Compound  Space group  System  Method  Remark  Result
Ga₂Si₂O₇  P2₁/c  substitutional Al on the Si site  r2SCAN with HSE06 band edges  -  spectral width of the emission at T = 300 K (e⁻ capture, initial q = 0) 0.77 eV
BaNbSbO₆  P3̄1c  substitutional N on the O site  r2SCAN with HSE06 band edges  -  PL FWHM (300 K, hole capture, initial charge -1) 0.64 eV
CaF₂  Fm3̄m  substitutional Cl on the F site  r2SCAN with HSE06 band edges  -  transition level ε(2+/+) measured from the VBM 1.56 eV; transition level ε(2+/+) measured down from the CBM 7.89 eV; transition level ε(+/0) measured from the VBM 1.66 eV; transition level ε(+/0) measured down from the CBM 7.79 eV
4H-SiC  P63mc  interstitial Ti, in the growth that favours it most  r2SCAN with HSE06 band edges  -  E_form at the VBM (q = -2) 15.93 eV
orthorhombic YF₃  -  Y diffusion via vacancies, 3- charge state  RPA+ on HSE06's orbitals  In 64 sites r2SCAN's value is 2.99 eV, so it may not be converged with the cell's size; r2SCAN's value in the smaller cell, where this and the later corrections are taken, differs from the larger cell's by 0.21 eV; not checked against measurements  hopping barrier ΔE_m for the second-shortest site-to-site jump (3.85 Å) 2.86 eV
TiSi₂O₆  C2/c  Ti on the Si site  r2SCAN with HSE06 band edges  -  number of singly occupied orbitals in the +3 charge state 1; number of singly occupied orbitals in the +2 charge state 0.00; number of singly occupied orbitals in the +1 charge state 1; number of singly occupied orbitals in the 0 charge state 0.00
ZB InP  -  Cd-Cd pair (Cd_In–Cd_In)  r²SCAN  -  lowest energy found relative to the nearest-neighbour configuration for defects 5.91 Å apart in charge state -2 -0.10 eV
Ta₄MoFe  P4/mmm  (001) face, terminated by a half layer of Fe over Ta  r²SCAN  -  local magnetic moment of the topmost Fe atoms 2.49 μB
MgF2  Pa-3  (100) surface, ending in F over Mg  r²SCAN  -  surface energy per unit area 0.98 J/m^2
wurtzite GaN  P63mc  Be on Ga's site next to a vacancy of Ga  HSE  Be_Ga–v_Ga can rearrange into a lower defect  transition level ε(-/2-) measured from the VBM 1.71 eV; transition level ε(-/2-) measured down from the CBM 1.49 eV; transition level ε(2-/3-) measured from the VBM 2.16 eV; transition level ε(2-/3-) measured down from the CBM 1.04 eV
Li3AlN2  Ia-3  N vacancy, site 8a at 0 0 0  r2SCAN with HSE06 band edges  -  transition level ε(3+/2+) measured from the VBM 0.32 eV; transition level ε(3+/2+) measured down from the CBM 3.83 eV; transition level ε(2+/+) measured from the VBM 1.12 eV; transition level ε(2+/+) measured down from the CBM 3.03 eV; transition level ε(+/0) measured from the VBM 4.04 eV; transition level ε(+/0) measured down from the CBM 0.11 eV
MgAlO(PO₄)  P2₁/c  (110) face, terminated by O over O, O and P  r²SCAN  -  surface relaxation Δz of the outer O atoms (relative to the slab center, outward positive) 0.07 Å
corundum (Al₂O₃)  -  Ca-Cl pair (Ca_Al–Cl_O)  HSE  shallow levels aren't counted  most positive stable charge state 2 e; lowest stable net charge 0 e
ordered Cd₀.₅Zn₀.₅Se  Pmn2₁  Se vacancy, Wyckoff position 2a (0, 0.1, 0.61)  r2SCAN+rVV10 with HSE06 band edges  -  transition level ε(2+/0) measured from the VBM 0.52 eV; transition level ε(2+/0) measured down from the CBM 1.33 eV
Y₄Hf₃O₁₂  P1̄  substitutional Al on the Hf site, atomic position 2i: 0.49, 0.99, 0.75  HSE  -  transition level ε(0/-) measured from the VBM 1.28 eV; transition level ε(0/-) measured down from the CBM 4.84 eV
NaYRuH₆  F4̄3m  native Ru interstitial, defect formation energy minimized over growth conditions  r2SCAN with HSE06 band edges  further charges may be stable  E_form at the VBM (q = +2) -3.49 eV; E_form at the VBM (q = +1) -0.98 eV; E_form at the VBM (q = 0) 1.88 eV; E_form at the VBM (q = -1) 5.68 eV; E_form at the VBM (q = -2) 9.84 eV; E_form at the VBM (q = -3) 14.39 eV